Calculated properties

crystal, case, theory, remark, average O 1s binding energy shift of 32 sites with respect to the O average in the defect-free film [eV], ΔBE(O 1s) relative to the O mean in the defect-free film (min of 32 sites) [eV], XPS binding-energy shift of O 1s from the oxygen average in the defect-free film (highest value among 32 sites) [eV], O 1s ΔBE spread (1σ over 32 sites) [eV], "site-averaged oxygen 1s core-electron binding energy shift (ΔCEBE) for the 3 sites bonded to 2 gallium and 1 zinc atoms, relative to the oxygen mean in the defect-free film [eV]", "mean shift in O 1s core-electron binding energy (ΔCEBE) across the 3 sites whose first coordination shell is 2 In, 1 Ga and 1 Zn, measured from the O average in the defect-free film [eV]"
a-InGaZnO4 (cooling rate 270 K/ps), O atom (of those within 4 Å) whose 1s level changes most at an O vacancy (charge 0), r²SCAN ΔSCF, not checked against measurements; a learned potential made the glass; some sites may ionize in a larger cell; some sites aren't minima in HSE06; some sites include a lasting rearrangement of the glass, -0.06, -1.01, 0.68, 0.45, 0.18, -0.13